{"compound": "wurtzite AlN", "space_group": "P63mc", "system": "Ti on Al's site next to interstitial H, charge -1, spin 1/2, about Cs symmetry", "method": "r²SCAN on HSE06 geometries", "N↑ − N↓ summed over all Al atoms [electrons]": 0.06, "N↑ − N↓ summed over all H atoms [electrons]": 0.04, "N↑ − N↓ summed over all N atoms [electrons]": 0.09, "N↑ − N↓ summed over all Ti atoms [electrons]": 0.81}